Crystal; Symmetry; Case; Method; Remark; Result
Ge₂ZrF₈; #12; two-dimensional structure, 2 monolayers; HSE06; -; calculated band-gap energy 5.9 eV
TiTaW2Co12; Amm2; neutral Co vacancy (site 2 of 6), 32-atom cell; r2SCAN; -; "mean radial shift ⟨Δr⟩ of the defect's first neighbours (negative if inward) -0.008 Å; displacement d_max of the most displaced host atom 0.096 Å"
BeZn3Se4; I-42m; (100) surface, 5.5 Å film; r2SCAN; -; conduction band minimum below the vacuum level 4.9 eV
strontium orthovanadate; #166; -; MS0; doubtful: it includes the strain energy of another functional's geometry; formation energy from the elements -3.0 eV per atom
WTi₂C₂Si; #194; Ga dopant on a Si site, sublattice concentration 1/8; HSE06; -; density of states within about 0.4 eV of the Fermi energy 0.346 states/eV per atom
PbClBr; Pnma; (110) surface, 3.9 Å film; rev-vdW-DF2; doubtful: it includes the strain energy of another functional's geometry; surface energy 0.3 J/m2
CdSn3Te4; P4/mmm; Sb substituting for Sn (site 1 of 2), 1 in 12; BEEF-vdW; doubtful: it includes the strain energy of another functional's geometry; ΔE_sub 0.7 eV
In₇As₅Sb₂; #71; neutral vacancy on the Sb sublattice, supercell size: 28 atoms, reference: pure elements; MACE-MPA-0 (machine-learned potential); -; ΔE_f 0.1 eV
HfIrRhNi; #47; neutral Ni antisite on the Ir site, supercell size: 32 atoms, reference: pure elements; optB88-vdW; doubtful: it includes the strain energy of another functional's geometry; ΔE_f 0.3 eV
Ca₂PbI₆; #162; neutral vacancy on the Ca sublattice, 27-atom simulation cell; HSE06+SOC; -; "calculated largest energy gap near the Fermi level 3.416 eV; largest local spin magnetic moment μ_spin 0.000 Bohr magnetons"
Au₂Ag₃Zn₆(0 0 1); #12; slab thickness = 10.0 Å; r2SCAN; doubtful; density of states within about 0.2 eV of the Fermi energy 0.279 states/eV per atom
HfSi₂C₃; #156; Al dopant on a Si site (site 4 of 4), dopant: Al, 25%; TASK; doubtful; "total spin magnetic moment of the cell 0.094 Bohr magnetons; largest local spin magnetic moment μ_spin 0.030 Bohr magnetons"